Calculated properties

Calculations on the band of the Si-O stretch of OH bonded to Hf and Si (mixed with the torsion of OH bonded to Si; 2 modes per cell) at the reacting site before the step Hf-O-H* + SiCl4 → Hf-O-SiCl3* + HCl (earlier: HfCl4 binds at O-H and loses Cl as HCl, then H2O replaces the grafted group's Cl with OH, releasing HCl (three times)) on α-cristobalite SiO2(101) surface with 4.9 single silanol groups per nm² (1.6 nm² cell) with rev-vdW-DF2 (remark: such values missed their lab check in r2SCAN+rVV10) yield an intensity-weighted mean harmonic frequency of 821 1/cm.